Task: estimate the LAK on r2SCAN geometries result for a Ga atom (bonded to 4 O; 3.96 Å from the defect) at an O vacancy holding one H (charge -1; as H on metal; the missing O was bonded to 3 Ga; nearest metals Ga at 1.6 Å, Ga at 1.9 Å, Ga at 2.4 Å, Ga at 3.2 Å and Ga at 3.5 Å) in amorphous-phase Ga2O3 (remark: such values missed their lab check; a learned potential made the glass; metals trap two of the electrons, and in HSE06 such forms are almost never as stable as charge +1).
Answer: ⁷¹Ga C_Q -12.8 MHz

Task: estimate the rev-vdW-DF2 result for the ZrSi2(021) slab with one Cu atom substituted at the Zr site 1.1 Å below its Si-terminated surface (axes c < a < b) (remark: this method missed its lab check on pure metals).
Answer: reaction energy ΔE for host + Cu(s) → Cu-substituted host + Zr(s) 3.05 eV and segregation energy relative to the equivalent site 4.6 Å below the surface (negative if this site is favored) -0.83 eV

Q: What does r2SCAN+rVV10 give for the Os adatom defect in free-standing monolayer MoTe2 (2H phase) (remark: the same atoms are lower as another defect; not checked against measurements)?
A: The neutral-defect formation energy with μ_Os from hcp Os is 5.68 eV.

Task: estimate the harmonic transition-state theory on rev-vdW-DF2 result for the reaction Ta(N(CH3)2)3(NH3)* → Ta(HN(CH3)2)(N(CH3)2)2(NH2)* on N-terminated ε-TaN(10-11) (remark: this method missed its lab check on barriers).
Answer: log10 of the forward rate constant in s⁻¹ at 200 °C 5.8, log10 of the forward rate constant in s⁻¹ at 300 °C 7.1, log10 of the forward rate constant in s⁻¹ at 400 °C 8.0 and 300 °C reverse rate constant, log10(k/s⁻¹) 5.5

Q: What does LAK on r2SCAN geometries give for an In atom (bonded to 5 O and 1 H; to 5 O without the defect; 2.29 Å from the defect) at interstitial H (charge -1; as H on metal; nearest metals In at 1.8 Å, In at 2.3 Å, In at 2.4 Å, Zn at 2.7 Å and In at 3.4 Å) in amorphous In-Ga-Zn oxide (In:Ga:Zn = 5:1:3) (remark: such values missed their lab check, which had only other elements; a learned potential made the glass; usually not the lowest form at this charge; includes a lasting rearrangement of the glass)?
A: The C_Q(¹¹⁵In) is 219 MHz.

Q: What does transition-state theory on optB88-vdW//r2SCAN+rVV10 give for the reaction [C2F3O2]* + Ru(EtCp)2 → EtCp* + [C2F3O2]Ru(EtCp)* (Ru(EtCp)2 = bis(ethylcyclopentadienyl)ruthenium) at a full inhibitor layer of CF3COOH (bound by CF3COOH → C2O2F3* + ½ H2; 5.6 per nm²), less one molecule per cell, on bare TiN(100) surface (1.78 nm² surface unit cell, gas-phase pressure of 10 Pa) (remark: not checked against measurements; a lower path may exist; from a constrained structure, not a true saddle; with estimated vibrations)?
A: The Arrhenius activation energy Ea with the adsorbed state as initial state, T = 250 °C is 5.10 eV, the log10 k_fwd (k_fwd in s⁻¹, adsorbed reactant) at 250 °C is -35.6 and the log10 of the reactive uptake coefficient at 250 °C is -46.3.

Task: estimate the r2SCAN result for interstitial H in β-Si3N4 [P63/m] (net spin 0 μB at charge +1 and 1 μB at charge 0, in a metastable form at charge 0) (remark: one charge is never the lowest (negative U)).
Answer: offset ΔQ of the potential energy curve minima for charge states +1 and 0 2.03 amu^½ Å and largest single-atom relaxation between charge states +1 and 0 0.18 Å

Q: What does B2GP-PLYP-D3(BJ)//ωB97X-D3(BJ) give for the gas-phase ion-pair formation e⁻ + SnCl2(OiPr) → SnCl2⁻ + OiPr⁺ (rearranged) + e⁻ (remark: not checked against measurements)?
A: The Eth (thermochemical, 0 K) is 5.45 eV.

Task: estimate the PBEsol + Boltzmann transport result for Re2C [P63/mmc] (remark: the same calculation in r2SCAN missed its lab check).
Answer: a-axis electron mean free path at 295 K, ρλ/ρph 15.3 nm, phonon-limited electron mean free path at 295 K along the c axis, calculated as ρλ divided by the phonon-limited resistivity 16.6 nm, λe along a (current-weighted, T = 295 K) 15.7 nm and current-weighted electron MFP along c at 295 K 17.5 nm

Task: estimate the r2SCAN+rVV10 result for a Si dangling bond (backed by one Ge, one O and one Si) near the interface of HfO2/SiO2 on Si0.75Ge0.25(001) strained to Si (0.6 Å into the Si0.75Ge0.25 from interface 1, the upper (001) face of Si0.75Ge0.25 against SiO2, total charge 0, reaction: Si-H + H′2 → Si-H′ + HH′) (remark: one path at one site in one model; the same calculation in HSE06 missed its lab check).
Answer: energy of the reaction's starting structure, taking the isolated uncharged passivated site plus H2 in vacuum as zero 0.47 eV and FS energy vs. lone neutral passivated center and H2(g) 0.12 eV

Task: estimate the ωB97M-V//ωB97X-D3(BJ) result for the dissociative attachment of a free electron to WO2I (gas phase, products WO2⁻ and I) (remark: not checked against measurements; includes a large, rough spin-orbit shift).
Answer: Eth (thermochemical, 0 K) 1.16 eV

Task: estimate the r2SCAN-D4//ωB97X-D3(BJ) result for (COF)2 → OCFCO + F (gas phase) (parent molecule: oxalyl fluoride) (remark: not checked against measurements).
Answer: BDE(0 K) 4.85 eV